{"compound": "LiPSe3", "space_group": "C2/m", "method": "r²SCAN", "high-frequency dielectric constant": 6.81, "frequency of the lowest-lying optic mode at the zone centre [cm^-1]": -16, "maximum zone-center phonon frequency with LO-TO splitting [cm^-1]": 497}
{"compound": "orthorhombic CaGaSn", "space_group": "Pnma", "method": "r²SCAN", "atomic volume [A^3/atom]": 24.9}
{"compound": "1T-RhTe2", "method": "r²SCAN", "D_calc [g/cm³]": 8.02, "energy above the lowest-energy combination of other phases [meV/atom]": 35, "cohesive energy [eV/atom]": 3.76, "DOS at the Fermi level [per eV per atom]": 0.55, "measured": "density = 8.26 g/cm³ (X-ray density)"}
{"compound": "SbSeBr", "space_group": "F-43m", "method": "r²SCAN+rVV10", "magnetization M [μB/atom]": 0.00}